Computed values

Task: estimate the PBEsol ΔSCF on r2SCAN+rVV10 geometries result for an N atom (bonded to 2 H and N) of intact adsorbed N2H4 on bare Si(100), with buckled dimers (p(2×2)) (coverage 0.85 per nm²) (remark: not checked against measurements; at best metastable, as a reacted form is lower; less sure, as electrons probably drifted into a level that the hole pulls down).
Answer: N 1s BE shift (reference: N attached to N and 2 H in N2H4 vapor) -0.72 eV

Task: estimate the LAK with a full core hole on r2SCAN geometries result for an O atom (neighbours Zn at 1.89 Å (which has 4 O), Zn at 1.98 Å (5 O), In at 2.13 Å (6 O), In at 2.22 Å (4 O); 3.19 Å from the defect) at an O vacancy (charge 0; the missing O was bonded to 2 In and 2 Zn; nearest metals Zn at 1.5 Å, In at 1.9 Å, In at 2.4 Å, Zn at 2.6 Å and Zn at 3.0 Å) in amorphous indium zinc oxide with an atomic In:Zn ratio of 1:3 (remark: such values missed their lab check; a learned potential made the glass; it may ionize in a larger cell; includes a lasting rearrangement of the glass).
Answer: defect-induced shift of the same atom's O K-edge onset -0.21 eV and centre-of-gravity shift of the O K-edge absorption spectrum with respect to the same atom in the defect-free cell 0.10 eV

Q: What does ωB97M-V/SMD//B3LYP-D4 with 12 explicit outer waters give for [SnCl3(OH)3]²⁻ dissolved in water (octahedral, singlet)?
A: The intrinsic atomic orbital charge summed over the explicit outer waters is -0.49 e.

Q: What does HSE give for W replacing Ga (W_Ga) in ZnGaInO4 in P2/m (with its cations ordered, in its lowest form at each charge) (remark: the supercell may bias an open shell's anisotropy; not checked against measurements)?
A: The thermodynamic transition level ε(+2/+1) relative to the valence band maximum at a hydrostatic volumetric strain of -1.5% is 2.945 eV, the thermodynamic transition level ε(+2/+1) relative to the valence band maximum under -2% biaxial strain in the (001) plane is 3.056 eV, the thermodynamic transition level ε(+2/+1) relative to the valence band maximum, uniaxial stress along [100] giving -1% strain is 2.993 eV and the thermodynamic transition level ε(+2/+1) relative to the valence band maximum, uniaxial stress along [100] giving +1% strain is 2.984 eV.

Task: estimate the HSE06 on r2SCAN geometries result for GaN in P63mc (wurtzite structure, under a constant hydrostatic tension of 2 GPa, in tension along [2-1-10], other stresses relaxed, stress and strain counted from the hydrostatic state) (remark: on a coarse k-mesh that may miss the band edges).
Answer: band-gap energy at the highest point of the r2SCAN stress–strain curve 1.64 eV

Task: estimate the transition-state theory on r2SCAN+rVV10 result for one Kr atom in normal-density amorphous SiO2 generated by bond switching (at one cell's bottleneck, in a ring of 7 Si and 7 O atoms, centred 2.27 Å from the nearest atom of the undisturbed glass, closest contact Kr to O 2.65 Å) (remark: this method missed its lab check on average over such films; the glass is a bond-switching model; uncertain by an order of magnitude or more; this model of silica is too open, and so too permeable).
Answer: log₁₀[P/(mol m⁻¹ s⁻¹ Pa⁻¹)] (that cell, dilute gas, 25 °C) -37.9, log₁₀[P/(mol m⁻¹ s⁻¹ Pa⁻¹)] (that cell, dilute gas, 200 °C) -29.2, log₁₀[P/(mol m⁻¹ s⁻¹ Pa⁻¹)] (that cell, dilute gas, 400 °C) -24.8 and log₁₀[P/(mol m⁻¹ s⁻¹ Pa⁻¹)] (that cell, dilute gas, 900 °C) -20.3

Task: estimate the HSE result for Al on Hf's site next to N on O's site in monoclinic HfO2 in P21/c (charge -1, spin 1/2, on the O site with 3 Hf at a mean 2.08 Å, about C1 symmetry, nucleus: Hf with 6 O at 2.03 to 2.28 Å and 1 N at 2.17 Å, 2.17 Å from the atom with the most spin) (remark: this charge is never the stable one).
Answer: Voronoi spin population of the atom 0.002 electrons, s-orbital spin population in the atom's PAW sphere -0.001 electrons and integrated d spin density inside the atomic PAW sphere -0.001 electrons

Q: What does harmonic transition-state theory on r2SCAN+rVV10//rev-vdW-DF2 give for MoOCl3_ads + BH2_ads → MoOCl2_ads + BH2Cl_ads over Mo(110) (remark: the same calculation in rev-vdW-DF2 missed its lab check on barriers; only an estimate, as no saddle converged)?
A: The log10 of the forward reaction rate per site in s⁻¹ at unit coverages and 200 °C is -1.0, the log10 of the forward reaction rate per site in s⁻¹ at unit coverages and 300 °C is 1.4, the log10 of the forward reaction rate per site in s⁻¹ at unit coverages and 400 °C is 3.1 and the log10 of the site-normalized backward rate constant in s⁻¹ at unit coverages, 300 °C is 8.7.

Q: What does RPBE//rev-vdW-DF2 give for the reaction CH3C* → CH2C* + H* on Cu(111) (remark: not checked against measurements)?
A: The reaction energy relative to isolated adsorbed species, without coadsorbate interactions is 0.43 eV.

Q: What does HSE06 (relaxed in HSE06) give for interstitial F in a non-crystalline In-Ga-Zn mixed oxide (In:Ga:Zn = 2:1:3 by moles of metal) (at a site where it rests at charge -1 as a fluoride ion, with F bonded to Zn at 2.02 Å, In at 2.14 Å, Zn at 2.40 Å, Fermi level at the conduction band minimum, against ½F2) (remark: a learned potential made the glass; not checked against measurements; one site in one model)?
A: The energy required to form the defect in charge state -1 is -3.30 eV.

Task: estimate the DFT-LDA result for wurtzite AlN alloyed with Ca and V at 33.3% and 16.7% of the cation sites, respectively (stress-free, one quasi-random Al24Ca16V8N48 cell, single domain) (remark: not checked against measurements).
Answer: C11 171 GPa, C12 73 GPa, C13 94 GPa, C33 186 GPa and C44 38 GPa

Task: estimate the r²SCAN result for Sn-doped 3C-SiC (F-43m) with 3.7% of the Si sites substituted (1.8×10²¹ cm⁻³) (periodic array of neutral dopants, at the undoped r2SCAN lattice, no spin-orbit coupling) (remark: not checked against measurements).
Answer: v_doped/v_undoped (conduction band velocity, supercell folding corrected, at the filling level for one electron per dopant) 0.99, fraction of spectral weight remaining in the unfolded conduction band at the one-electron-per-dopant filling level 98 %, Sn contribution to the conduction band at the energy reached by filling it with one electron per dopant 4.0 % and projection of the pristine host conduction band onto the atom the dopant replaces, at the Fermi energy assuming one electron per dopant 2.6 %

Q: What does rev-vdW-DF2 give for SiH3(ads) on Si-terminated t-MoSi2(112) (Mo precoverage = 19.4 nm⁻²) (1.24 nm² cell) (remark: the surface itself rearranges; an adsorbed state may be short-lived)?
A: The smallest bond length between Si of the adsorbate and Mo of the surface is 2.50 Å, the smallest bond length between H of the adsorbate and Mo of the surface is 1.86 Å and the longest Si–H bond in the adsorbed species is 1.78 Å.

Task: estimate the HSE06 ΔSCF on r2SCAN+rVV10 geometries result for a C atom (bonded to 2 H, C and Al, and to Al of the surface) of intact adsorbed AlEt3 on pristine (0001) facet of α-phase Al2O3 (coverage 0.73 per nm²) (remark: its lab check passed, but had no case like this; at best metastable, as a reacted form is lower).
Answer: C 1s BE (vs. E_vac of the adsorbate-free surface, one-point calibration to experiment) 289.15 eV

Task: estimate the r2SCAN+rVV10 result for the reaction Hf-O + H2O → Hf-OH + H-O of one molecule with one Hf-O bond in a-HfAl2O5 (at one 2.08 Å bond picked as typical, with the attacked Hf bonded to 7 O, and the leaving O to 1 Al and 3 Hf at angles of 100°, 100° and 115° to the bond) (remark: a learned potential made the glass; other bonds change too; the molecule falls apart with no barrier; the attacked bond doesn't fully break).
Answer: ΔE_ZPE for the reaction (starting from the free gas and the empty glass) 0.11 eV

Task: estimate the harmonic transition-state theory on rev-vdW-DF2 result for the decomposition of surface-bound H2O to surface-bound OH and H on Ir(111) with 13.6 coadsorbed F atoms per nm² (1.03 nm² cell) (remark: this method missed its lab check on clean surfaces' barriers).
Answer: 200 °C forward rate constant, log10(k/s⁻¹) -5.4, 300 °C forward rate constant, log10(k/s⁻¹) -2.1, 400 °C forward rate constant, log10(k/s⁻¹) 0.2 and log10 of the site-normalized backward rate constant in s⁻¹ at unit coverages, 300 °C 8.5